{"formula": "step in which adsorbed CHC(O)O and adsorbed O react to give adsorbed CC(O)O and adsorbed OH on Ir(100)", "xc": "rev-vdW-DF2", "remark": "this method missed its lab check", "E_a relative to separately adsorbed reactants [eV]": 0.73}
{"formula": "reaction BH₃* + Cl* → BH₂* + HCl* on Rh(211) precovered with 5.6 Cl per nm²", "case": "1.07 nm² cell", "xc": "optB88-vdW//rev-vdW-DF2", "remark": "the same calculation in rev-vdW-DF2 missed its lab check on clean surfaces' barriers; the layer rearranges into a higher form than its reference, and a lower one may exist", "E_a relative to separately adsorbed reactants [eV]": 0.51, "reverse activation barrier from the separately adsorbed products [eV]": 0.40}
{"formula": "surface reaction MoF₅* + SiI₃* → MoF₄* + SiFI₃* on the mixed Mo/Si-terminated (110) surface of tetragonal MoSi₂", "xc": "optB88-vdW//rev-vdW-DF2", "remark": "the same calculation in rev-vdW-DF2 missed its lab check; only an estimate, as no saddle converged; further bonds break past the saddle", "E_a relative to separately adsorbed reactants [eV]": 0.79}
{"formula": "reaction NiH(tmeda)Cl* + H* → Ni(tmeda)Cl* + H2* on Al-terminated Ni2Al3(10-11)", "case": "tmeda: tetramethylethylenediamine", "xc": "optB88-vdW//rev-vdW-DF2", "remark": "the same calculation in rev-vdW-DF2 missed its lab check", "E_a relative to separately adsorbed reactants [eV]": 1.51}
{"formula": "the reaction CH3OH* + F* → CH3O* + HF* on Ru(0001) precovered with 11.8 F per nm²", "case": "1.02 nm² cell", "xc": "RPBE//rev-vdW-DF2", "remark": "only an estimate, as no saddle converged", "E_a relative to separately adsorbed reactants [eV]": 1.28}
{"formula": "reaction ZrCp2Cl2* + AlCl2* → ZrCp2Cl* + AlCl3* on Al-terminated D023-ZrAl3(110)", "xc": "RPBE//rev-vdW-DF2", "remark": "a lower minimum lies just before the saddle", "E_a relative to separately adsorbed reactants [eV]": 0.32}
{"formula": "the reaction TiCpCl3* + SiCl3* → TiCpCl2* + SiCl4* on Si-terminated C49-TiSi2(021) (axes a < c < b)", "xc": "optB88-vdW//rev-vdW-DF2", "remark": "the same calculation in rev-vdW-DF2 missed its lab check; an adsorbed state has a lower form, perhaps behind a barrier; a lower path, on which other bonds change too, may exist", "E_a relative to separately adsorbed reactants [eV]": 1.48}
{"formula": "the reaction CHCHCHC* + O* → CCHCHC* + OH* on Pt(111)", "xc": "optB88-vdW//rev-vdW-DF2", "remark": "the same calculation in rev-vdW-DF2 missed its lab check", "E_a relative to separately adsorbed reactants [eV]": 1.53}
{"formula": "reaction CuH* + H* → Cu* + H2* on Al/Cu-terminated θ-CuAl2(101)", "xc": "r2SCAN+rVV10//rev-vdW-DF2", "remark": "the same calculation in rev-vdW-DF2 missed its lab check; the saddle is only one stage's, and another may be higher; DFT didn't follow the whole path", "E_a relative to separately adsorbed reactants [eV]": 1.11}
{"formula": "surface reaction Ru(OH)(ads) + H(ads) → Ru(ads) + H₂O(ads) on RuAl(110), Al/Ru-terminated", "xc": "rev-vdW-DF2", "remark": "this method missed its lab check; the saddle is only one stage's, and another may be higher; DFT didn't follow the whole path", "E_a relative to separately adsorbed reactants [eV]": 1.40}